Crystal, Case, Theory, Remark, Result
a free-standing (112) film of 8 cation layers cut from tetragonal (P42/nmc) ZrO2, "indexed on a 3.6 × 3.6 × 5.2 Å cell, with 3 H2O taken up on each face per 37 Å² cell", PBEsol on r2SCAN+rVV10 geometries, not checked against measurements; it may have no barrier to the lower form; only metastable, relative energy ΔE taking the bulk m-phase (P21/c) and isolated H2O at 0 K as zero -1.1 meV per cation
"m-Hf0.5Zr0.5O2 (110) slab in vacuum (P21/c, 8 cation layers)", "Hf and Zr on alternating planes, each surface covered with 3 H2O per 38 Å² cell", one-shot HSE06 on r2SCAN+rVV10 orbitals and geometries, not checked against measurements, relative energy ΔE taking the bulk m-phase (P21/c) and isolated H2O at 0 K as zero -62.2 meV per cation; energy of the uncleaved crystal above the bulk monoclinic phase (space group P21/c) 0.1 meV per cation
a free-standing (211) film of 5 cation layers cut from antipolar orthorhombic (Pbca) HfO2, "indexed on a 10.0 × 5.2 × 5.0 Å cell, with 4 H2O taken up on each face per 89 Å² cell", LDA on r2SCAN+rVV10 geometries, not checked against measurements, relative energy ΔE taking the bulk m-phase (P21/c) and isolated H2O at 0 K as zero 98.3 meV per cation; energy of the uncleaved crystal above the bulk monoclinic phase (space group P21/c) 28.9 meV per cation